Simulation summary

r2SCAN predicts that Nb3AsP6O24 (R3) has a bulk over shear modulus of 1.58, a longitudinal sound speed of 5.54 km/s, a transverse sound speed of 3.24 km/s, a mean sound speed of 3.59 km/s, a Debye temperature of 442 K and a minimum lattice thermal conductivity of 1.1 W/(m K).
r2SCAN predicts that tin-119 Mössbauer spectra of LaIr2SnP (P4/nmm) has an isomer shift against CaSnO3 or SnO2 (Sn) of 1.62 mm/s, a quadrupole splitting (Sn) of 0.88 mm/s, a field gradient Vzz (Sn) of -10.7 ×10²¹ V/m² and a field gradient's asymmetry (Sn) of 0.00.
r2SCAN predicts that Sm2RuGe2 (C2/m) has a resistivity times mean free path along worst axis of 41.6 ×10⁻¹⁶ Ω m² and a spin polarisation of current of 23 %.
r²SCAN+rVV10 shifted to the HSE06 gap gives Sr2CaBi2 (Ibam) a refractive index at 589 nm (along a) of 4.35, a refractive index at 589 nm (along b) of 3.56 and a refractive index at 589 nm (along c) of 3.52.
r2SCAN predicts that Ba2Pd3PtSb4 (P-4m2) has a plasma frequency of 3.81 eV, a rms Fermi velocity of 5.00 ×10⁵ m/s, a resistivity times mean free path of 19.3 ×10⁻¹⁶ Ω m², a lowest plasma frequency of 1.50 eV, a highest plasma frequency of 4.55 eV and a resistivity times mean free path along best axis of 13.9 ×10⁻¹⁶ Ω m².
r2SCAN predicts that BaZn3 (Pmmn) has a shear modulus of 18.2 GPa, a Young's modulus of 47.5 GPa, a Poisson ratio of 0.30, a density of 5.69 g/cm³, a hydrostatic bulk modulus of 39.8 GPa and a universal anisotropy index of 0.97.
r2SCAN gives ScV3O9 (C2/c) a field gradient Vzz (Sc) of -0.90 ×10²¹ V/m², a field gradient's asymmetry (Sc) of 0.50, a quadrupole coupling size (Sc) of 4.78 MHz and a highest NQR line (Sc) of 0.998 MHz.
r²SCAN+U gives NaMn2AsO6 (R3) an electrons per atom (filled shells, Mn 3d) of 5.0, a band centre from the valence band top (filled shells, Mn 3d) of -3.60 eV, an electrons per atom (filled shells, As 4s) of 0.7, a band centre from the valence band top (filled shells, As 4s) of -10.20 eV, an electrons per atom (filled shells, As 4p) of 1.1 and a band centre from the valence band top (filled shells, As 4p) of -6.42 eV.
r2SCAN gives Zr3AuIn2 (P4/mmm) a mean Bader charge (Zr) of 1.06 e, a mean Bader charge (Au) of -1.43 e and a mean Bader charge (In) of -0.88 e.
r²SCAN+U gives V2(PO4)3 (P21/c) a shear modulus of 56.2 GPa, a Young's modulus of 131 GPa, a Poisson ratio of 0.16, a density of 3.15 g/cm³, a hydrostatic bulk modulus of 61.1 GPa and a universal anisotropy index of 0.38.
r2SCAN gives La6FeSn2 (P-62m) a volume of 32 Å³ per atom.
r2SCAN predicts that NaLi2US4 (I-4m2) has an energy above hull of 42 meV/atom, a cohesive energy of 4.24 eV/atom, a density of 4.19 g/cm³ and a formation energy with spin-orbit coupling of -1.563 eV/atom.